- pristine amorphous HfO2, reaction [C4H9S]* + Hf(NMe2)4 → NMe2* + [C4H9S]Hf(NMe2)3 (Hf(NMe2)4 = tetrakis(dimethylamido)hafnium) at a full inhibitor layer of butanethiol (bound by BuSH → C4H9S* + H*; 0.8 per nm²), 1.19 nm² slab cell, gas phase at 10 Pa: transition-state theory on optB88-vdW//r2SCAN+rVV10 (remark: not checked against measurements; no saddle was found; one patch of a glass that a learned potential made; the products lie above the transition state; with estimated vibrations) log10 of the reaction probability per surface collision at 250 °C -2.6
- clean Cu(111), reaction Ru(EtCp)2 → C14H17Ru* + H* (by C-H scission; Ru(EtCp)2 = bis(ethylcyclopentadienyl)ruthenium) at a full inhibitor layer of 1,2,4-triazole (bound by triazole → C2H2N3* + ½ H2; 5.4 per nm²), simulation cell cross-section 1.48 nm²: rev-vdW-DF2//r2SCAN+rVV10 (remark: not checked against measurements; a lower path may exist; the inhibitors move aside, over an unknown barrier) apparent activation energy relative to the separated reactants 1.47 eV, reaction barrier from the adsorbed state 2.25 eV, transition-state destabilization by the inhibitor (positive if raised), inhibited minus uninhibited surface at their respective best sites 1.13 eV
- amorphous Si3N4 with 4.3 NH2 and 4.3 NH per nm², carrying the product of CoCp(CO)2 → Co(C5H5)(CO)* + CO, reaction Co(C5H5)(CO)* + H2 → CoH(CO)* + CpH, simulation cell cross-section 1.16 nm²: rev-vdW-DF2//r2SCAN+rVV10 (remark: not checked against measurements; its edge-sharing tetrahedra may be unusually reactive; one patch of a glass that a learned potential made; the precursor's own reaction is doubtful; the reference surface relaxed to a lower form; the slab has a lower form) reaction energy to the adsorbed products, relative to the separated reactants 1.53 eV, overall reaction energy, separated reactants to separated products 2.07 eV, reaction energy between isolated reactants and isolated products, surface annealed 1.17 eV, reaction energy for desorption of the gaseous product 0.54 eV
- TiN(111) with θ(O) = 1 at the next N sites and θ(H) = 1/3 on top of the O, reaction O-H* + Mo(C6H6)2 → O-Mo(C6H6)(C6H6·H)*, simulation cell cross-section 0.93 nm²: rev-vdW-DF2//r2SCAN+rVV10 (remark: not checked against measurements; a structure isn't fully relaxed) energy change from isolated reactants to adsorbed products, surface annealed 0.35 eV
- amorphous Al2O3 with 7.2 OH per nm², reaction O-H* + InMe3 → O-InMe2* + CH4 (InMe3 = trimethylindium) at a full inhibitor layer of (dimethylamino)trimethylsilane (bound by SiMe3(NMe2) + H* → SiC3H9* + C2H7N; 2.7 per nm²), less one molecule per cell,, 1.11 nm² cell, gas at 10 Pa: transition-state theory on HSE06-D3(BJ)//r2SCAN+rVV10 (remark: not checked against measurements; one patch of a glass that a learned potential made; the slab has a lower form; with estimated vibrations) Arrhenius activation energy for reaction from the adsorbed state (250 °C) 0.88 eV, log10[k(250 °C)/s⁻¹] for the adsorbed precursor state reacting 4.7, log10(k_−1/s⁻¹) for the reverse step at 250 °C -7.2, −kB d ln k_des/d(1/T) of the gaseous product at 250 °C 0.28 eV, decadic logarithm of the rate constant for release of the gaseous product from the surface in s⁻¹ at 250 °C 12.0, log10 of the reaction probability per surface collision at 250 °C -2.5
- clean Co(0001), reaction Ru(chd)(CO)3 → Ru(chd)(CO)2* + CO* (Ru(chd)(CO)3 = tricarbonyl(1,3-cyclohexadiene)ruthenium), simulation cell cross-section 0.84 nm²: RPBE//r2SCAN+rVV10 (remark: not checked against measurements; a structure isn't fully relaxed) energy change from isolated reactants to adsorbed products, surface annealed -0.78 eV
- clean Mo(110), reaction Ta(NtBu)(NMe2)3 → C10H26N4Ta* + H* (by C-H scission; Ta(NtBu)(NMe2)3 = (tert-butylimido)tris(dimethylamido)tantalum) at a full inhibitor layer of (dimethylamino)trimethylsilane (bound by SiMe3(NMe2) → SiC5H14N* + ½ H2; 2.0 per nm²), 1.54 nm² slab cell, gas phase at 10 Pa: transition-state theory on rev-vdW-DF2//r2SCAN+rVV10 (remark: not checked against measurements; with estimated vibrations) Arrhenius activation energy for reaction from the adsorbed state (250 °C) 1.14 eV, log10[k(250 °C)/s⁻¹] for the adsorbed precursor state reacting -1.2, log10 of the reaction probability per surface collision at 250 °C -17.1
- amorphous SiO2 with a methylated surface, used as a model of SiOCH, having 2.8 Si-CH3 and 1.4 OH per square nanometer, bis(N,N'-diisopropylacetamidinato)manganese adsorbed, simulation cell cross-section 1.45 nm²: transition-state theory on ωB97M-V//r2SCAN+rVV10 (remark: not checked against measurements; one patch of a glass that a learned potential made; the slab may have a lower form) kB T² d ln k_des/dT for molecular desorption at 250 °C 1.08 eV, common logarithm of k_des in s⁻¹ for the molecularly adsorbed species leaving intact at 150 °C 7.1, common logarithm of k_des in s⁻¹ for the molecularly adsorbed species leaving intact at 250 °C 9.6, common logarithm of k_des in s⁻¹ for the molecularly adsorbed species leaving intact at 350 °C 11.3, common logarithm of k_des in s⁻¹ for the molecularly adsorbed species leaving intact at 450 °C 12.5
- Si(100)-(2×1), with one OH and one H on each dimer, and every OH on the same side of the row, reaction Ru(dmbd)(CO)3 → Ru(dmbd)(CO)2* + CO (Ru(dmbd)(CO)3 = tricarbonyl(2,3-dimethylbutadiene)ruthenium), 1.18 nm² cell, gas at 10 Pa: transition-state theory on optB88-vdW//r2SCAN+rVV10 (remark: not checked against measurements; with estimated vibrations) −kB d ln k_des/d(1/T) of the gaseous product at 250 °C 0.11 eV, decadic logarithm of the rate constant for release of the gaseous product from the surface in s⁻¹ at 250 °C 12.2
- ZnO(0001) (wurtzite, hydroxylated, bridging OH 5.6/nm²), reaction Ru(dmbd)(CO)3 → RuC9H10O3* (in which the surface's O-H bond parts; Ru(dmbd)(CO)3 = tricarbonyl(2,3-dimethylbutadiene)ruthenium), simulation cell cross-section 1.08 nm²: r2SCAN+rVV10 (remark: this method missed its lab check on barriers; the polar slab has an unscreened field) apparent activation energy relative to the separated reactants -0.30 eV
- clean W(110), reaction HfCp(NMe2)3 → Hf(C5H5)(NMe2)2* + NMe2* (HfCp(NMe2)3 = (cyclopentadienyl)tris(dimethylamido)hafnium) at a full inhibitor layer of butanethiol (bound by BuSH → C4H9S* + ½ H2; 6.1 per nm²), 1.48 nm² slab cell, gas phase at 10 Pa: transition-state theory on rev-vdW-DF2//r2SCAN+rVV10 (remark: not checked against measurements; from a constrained structure, not a true saddle; with estimated vibrations) log10[k(250 °C)/s⁻¹] for the adsorbed precursor state reacting -84.7
- OH-terminated hexagonal La2O3(0001) at a coverage of 10.0 OH nm⁻², reaction Ru(tmm)(CO)3 → Ru(tmm)(CO)2* + CO (Ru(tmm)(CO)3 = tricarbonyl(trimethylenemethane)ruthenium) at a full inhibitor layer of aniline (bound by aniline + OH* → C6H6N* + H2O; 3.3 per nm²), less one molecule per cell,, 1.20 nm² slab cell, gas phase at 10 Pa: transition-state theory on ωB97M-V//r2SCAN+rVV10 (remark: not checked against measurements; the slab has a lower form; the surface has many forms, and lower ones may exist; with estimated vibrations) common logarithm of the net per-site reaction rate in s⁻¹ at 150 °C, competition from other reactions ignored -11.7, common logarithm of the net per-site reaction rate in s⁻¹ at 250 °C, competition from other reactions ignored -9.7, common logarithm of the net per-site reaction rate in s⁻¹ at 350 °C, competition from other reactions ignored -8.3